vdW-DF3-opt2 run on CsPRh [P4/nmm] finished: interlayer sliding barrier = 0.12 meV/Å^2, energy barrier for interlayer sliding at the more resistant gap if two exist = 0.12 meV/Å^2
HSE06, with the vacuum from r²SCAN+rVV10 run on Te₃Th [P2₁/m], (001) facet finished: HSE06 depth of the valence band maximum below the vacuum level = 5.88 eV, E_vac − E_C (HSE06) = 4.88 eV
r²SCAN+rVV10 run on Nb₂Sn₅ [P4/mbm], (100) facet finished: surface energy per unit area = 0.53 J m-2
r²SCAN+rVV10 run on AgI₃Tl₂ [R3̄] finished: magnetic moment per atom = 0.00 μB per atom
VASP (PBEsol with hybrid band edges) run on GaAs:Zn (30% AlAs, [Zn] = 10^18.5 cm⁻³, growth temperature 400 °C, anion share 0.67) finished: log10 of the free hole concentration p in cm⁻³ = 18.27, acceptor level measured from the valence-band edge = 0.0440 eV, supersaturation expressed as a chemical potential difference = -0.0123 eV
HSE (32% exact exchange) with Kumagai-Oba charge correction run on C-doped Al₄₄Ga₂In₂N₄₈ under +2% strain finished: depth of the (+/−) level = 1.37 eV, U value of the defect = 0.811 eV
Our DFT code (LDA) run on H-terminated diamond (111) (remark: counted from the hydrogen-terminated face) finished: surface stress change = 0.000 N/m
r2SCAN run on PtBe [Pm-3m], (310) surface finished: surface energy per unit area = 1.89 J m-2
r²SCAN+rVV10 run on Ca₃H₂La₈N₉ [C2/m], (100) facet finished: surface energy per unit area = 0.87 J m-2
r2SCAN run on Rh3P2 [P-4m2] finished: mean atomic volume = 13.9 Å^3/atom
HSE06 run on Ag2HgOBr2 [Cmc21] finished: calculated minimum direct band gap = 2.06 eV
PBE run on LaSi₂Tc₄ [Cmmm] finished: calculated energy band gap = 0.00 eV
r²SCAN+rVV10 run on As₂BaCoRu [I4̄m2], (001) facet, different cut, spin-unpolarized finished: surface energy per unit area = 1.10 J m-2
r2SCAN run on beta2-F₆Na₂Th finished: calculated energy band gap = 7.36 eV
r2SCAN run on LiSiBO4 [I-4], (100) surface finished: surface energy per unit area = 1.22 J m-2
Our DFT code (r²SCAN) run on BP, doped with 10^19.3 cm⁻³ Be, grown at 1100 °C with anion share 1 finished: log10 of the free hole concentration p in cm⁻³ = 19.30, acceptor level measured from the valence-band edge = 0.0727 eV, log₁₀(compensating charge density/cm⁻³) = 14.95, solid solubility as log10(atoms/cm³) = 18.22, supersaturation expressed as a chemical potential difference = 0.457 eV